DFT results

PET-OMAD-S (machine-learned potential) gives GaSc3N4 [P-43m] a shear modulus (Hill average) of 49.34 GPa, a Young's modulus (Hill average) of 133.3 GPa, an elastic constant C11 of 191.2 GPa, an elastic constant C12 of 127.3 GPa and an elastic constant C44 of 66.04 GPa.
GGA-PBEsol gives GeSi2O6 [C222, no. 21] a volume of 15 Å³ per atom.
GGA-PBE gives HfZr2CN2 [P3m1, no. 156] a lattice constant a of 3.268 Å, a lattice constant c of 7.984 Å, a density of 9.018 g/cm³, a mean distance to the nearest neighbour of 2.292 Å, a shortest distance from Hf to its first shell of neighbours of 2.280 Å and a longest distance from Hf to its first shell of neighbours of 2.322 Å.
GW (G0W0@PBE) predicts that anatase-type zirconia (-1.5% isotropic strain within the (001) plane) has a calculated band gap of 5.9 eV. Experiment gives unstrained ZrO2 (phase not stated) a band gap of 5.7 eV (approximate).
SevenNet-0+D3(BJ) (machine-learned potential) gives LiAgAu2Cl8 [P-1] (remark: without LO-TO splitting) a top optical phonon of 321 cm⁻¹.
PET-OMat-S (machine-learned potential) gives intermetallic Re2NiSn [Ama2, no. 40] (remark: without LO-TO splitting) a top optical phonon of 232 cm⁻¹.
MACE-MPA-0 (machine-learned potential) gives GeSi4C4Sn [P3m1, no. 156] (remark: doubtful: it relaxed to a cell whose proportions differ from the given one's by over 8%) an elastic constant C44 of 44.93 GPa, a Poisson's ratio (Hill average) of 0.306, a Vickers hardness (empirical estimate) of 9.087 GPa, a longitudinal speed of sound in a polycrystal of 7.043 km/s, a transverse speed of sound in a polycrystal of 3.721 km/s and an elastic Debye temperature of 520.9 K.
r²SCAN predicts that LaTiNO2 [I212121] has a volume of 12 Å³ per atom.